With LAK on r²SCAN geometries, we obtain for an In atom (bonded to 5 O at 2.03 to 2.31 Å) in low-density amorphous InGaZnO4 (4.75 g/cm³) (defect-free, quenched sample 7) (remark: such values missed their lab check, which had only other elements; a learned potential made the glass) a quadrupole coupling C_Q of ¹¹⁵In of -404 MHz.